Crystal	System	Method	Mean bond length from Ru to the ligand's phosphoryl O [Å]	Mean bond length from Ru to water [Å]	Number of hydrogen bonds donated to the outer waters	Number of hydrogen bonds accepted from the outer waters
aqueous [Ru(C2H6O7P2)(H2O)4]⁺	octahedral, doublet, ligand bound by 2 phosphoryl O, protonated at alcohol O and phosphoryl O ×2; ligand, in any protonation state: 1-hydroxyethane-1,1-diphosphonate	B3LYP-D4/C-PCM with 12 explicit outer waters	2.034	2.074	8	5